Compound & Symmetry & Case & Method & Remark & Result \\
\hline
H_i point defect near the interface of a-ZrO2 on a-Al2O3 & - & 0.3 Å deep in the amorphous Al2O3 measured from interface #2, number of bonds: 1 to O for charge +1 e, 2 to Zr for charge -1 e & HSE06 & one site in one model; this method missed its lab check & +1/-1 CTL referenced to the VBM of amorphous ZrO2 3.56 eV; trap depth below the conduction band of amorphous ZrO2, +1/-1 transition 1.50 eV; +1/-1 CTL referenced to the VBM of amorphous Al2O3 3.18 eV; trap depth below the conduction band of amorphous Al2O3, +1/-1 transition 2.26 eV \\
the reaction Al(N(CH3)2)F* → AlF* + N(CH3)2* on Al-terminated D023-ZrAl3(110) & - & - & rev-vdW-DF2 & this method missed its lab check & activation energy (Ea) relative to the adsorbed reactant state 0.88 eV \\
the reaction Ni(CH2CHCH2)(Cp)* → Ni(CH2CCH2)(Cp)* + H* on Ni-terminated δ-Ni2Si(100) (axes b < a < c) precovered with 5.7 CH3 per nm² & - & 1.05 nm² cell & rev-vdW-DF2 & the layer rearranges into a higher form than its reference, and a lower one may exist & carbon-hydrogen distance in the activated complex (bond being broken) 1.76 Å; rigid-slab imaginary frequency at the first-order saddle point, given as a positive number 792 1/cm; net Bader charge on the adsorbate in the activated complex -0.23 e; ZPE correction to the forward barrier -0.16 eV \\
a-In–Ga–Zn–O with cation ratio In:Ga:Zn = 1:4:1 & - & O atom (bonded to 2 Ga and 1 Zn; 3.62 Å from the defect) at interstitial H (charge +1; as a hydroxyl; nearest metals Ga at 2.4 Å, Ga at 2.4 Å, Ga at 2.8 Å, Zn at 3.0 Å and Ga at 3.1 Å) & LAK on r2SCAN geometries & such values missed their lab check; a learned potential made the glass & ¹⁷O quadrupolar coupling constant C_Q 5.60 MHz \\
alpha-diarsenic tritelluride & - & vanadium atom occupying an As lattice site, 4i lattice site, nearest-neighbour shell of 6 Te atoms, mean separation 2.87 Å & HSE06 & this method missed its lab check on levels & zero-phonon energy for hole capture at a centre of charge -1 0.37 eV; dFC (hole capture, initial charge state -1) 0.10 eV; vertical emission energy for radiative hole capture by the -1 state 0.26 eV; PL FWHM (300 K, hole capture, initial charge -1) 0.17 eV \\
β-Si3N4(0001) surface with 6.0 OH and 6.0 NH groups per nm² & - & etch step (*N)2(*NH)SiF + HF(g) + NH3(g) → (*N)2SiF2···*NH2 + NH3(g) (HF adding across the Si-N back bond (to *NH), with NH3 as the proton's relay), 1.50 nm² surface cell & ωB97M-V//r2SCAN+rVV10 with a CCSD(T) cluster correction & not checked against measurements; a proton is already shared or passed in the adsorbed state; the surface is metastable, as it has a lower form & total co-adsorption energy of the two molecules in the initial state, negative for binding -1.24 eV \\
bare Si0.5Ge0.5(100), with buckled dimers (p(2×2)) & - & F atom (in F3Si; bonded to Si; one of 3 alike) of reacted SiF4 (split into F3Si (on Ge) and F (on Si)), coverage 0.82 per nm² & r2SCAN ΔSCF on r2SCAN+rVV10 geometries & not checked against measurements; one random arrangement of the alloy; other products may be lower & F 1s BE shift (reference: F attached to Si in SiF4 vapor) -2.87 eV; F 1s binding-energy shift excluding final-state relaxation, relative to F bound to Si in gaseous SiF4 -0.62 eV; core-hole screening part of the F 1s CLS relative to F bonded to Si in an isolated SiF4 molecule -2.25 eV \\
bare w-ZnO(10-10) & - & C atom (in C4H12NSi; bonded to 3 H and C; one of 2 alike) of the adsorbed product of the step SiH2(NEt2)2 → SiH2(NEt2)* + NEt2*, θ = 0.75 nm⁻² & HSE06 ΔSCF on r2SCAN+rVV10 geometries & its lab check passed, but had no case like this; the product may have lower forms & C 1s binding energy (referenced to the vacuum level of the adsorbate-free surface, calibrated to one measured line) 290.40 eV \\
H-Si(111) surface with each top Si atom singly terminated & - & etch step H2O2(g) → H2O (near the surface, with no covalent bond to it) + O (on a further Si), with the surface's Si-Si parted, and Si-H formed (the first reaction of H2O2 near the Si-Si back bond of (*Si)3Si(OH)), 1.15 nm² surface cell & r2SCAN+rVV10 & - & difference in outward supercell dipole between the transition state and the starting surface (TS minus surface) -0.18 e Å; Δμ⊥ per cell (initial surface → adsorbed products, outward positive) -0.29 e Å \\
amorphous indium gallium oxide with an atomic In:Ga ratio of 1:2 & - & In atom (bonded to 6 O; to 5 O without the defect; 3.23 Å from the defect) at an O vacancy (charge +2; the missing O was bonded to 3 Ga; nearest metals Ga at 2.0 Å, Ga at 2.1 Å, Ga at 2.2 Å, In at 3.2 Å and Ga at 3.7 Å) & HSE06 on r2SCAN geometries & such values missed their lab check, which had only other elements; a learned potential made the glass; includes a lasting rearrangement of the glass; the sign means little, as η is near 1 & C_Q(¹¹⁵In) -317 MHz \\
amorphous In-Ga-Zn oxide (In:Ga:Zn = 2:1:1) & - & In atom (with a share of the trapped electrons; neighbours O at 2.14, 2.23, 2.23 and 2.54 Å; nearest metal Ga at 2.80 Å; 1.75 Å from the defect) at an O vacancy with one H 2.1 Å away (charge -1; as H on metal; the missing O was bonded to 2 In and 1 Ga; the metals nearest to the vacant site are Ga at 1.5 Å, In at 1.7 Å, In at 2.3 Å, Ga at 3.8 Å and In at 3.9 Å) & r²SCAN & a learned potential made the glass; metals trap two of the electrons, and in HSE06 such forms are almost never as stable as charge +1 & change in s-orbital occupation in the atomic sphere relative to the same atom in the defect-free structure 0.15 \\
IGZO (ZnInGaO4) & R3m, rhombohedral & Ca atom occupying a Ga lattice site, ordered approximant, net defect charge -1 e, 1×10²⁶ defects/m³, e-ph scattering omitted & HSE06 (partly with r2SCAN force constants) + T-matrix and Boltzmann transport & the same calculation in r2SCAN missed its lab check on dopants that give free carriers; the defect's scattering is probably a little low; the real, disordered material conducts heat much less well & phonon thermal conductivity parallel to the c-axis at T = 300 K 16.5 W m⁻¹ K⁻¹ \\